Simulation summary

compound; symmetry; case; method; remark; result
SnPdS; P213, No. 198; -; SCAN0; -; "calculated widest gap near the Fermi level 1.184 eV; calculated gap between filled and empty levels 1.184 eV"
SrZrO3; Pnma; P substituting for O (site 2 of 2), 8.33% P; BEEF-vdW; doubtful; calculated widest gap near the Fermi level 1.071 eV
Te2O3F2; P-1, No. 2; Se_O center (site 3 of 3), 1/12 substitution; mTASK; -; "calculated widest gap near the Fermi level 3.901 eV; calculated gap between filled and empty levels 3.901 eV"
SnBa2Te3; P-3m1, No. 164; neutral V_Sn center, simulation box of 24 atoms; DFT (LDA); doubtful: the moment doesn't fit the electron count, so bands are partly filled on this k-mesh; "calculated widest gap near the Fermi level 1.383 eV; calculated gap between filled and empty levels 0.000 eV"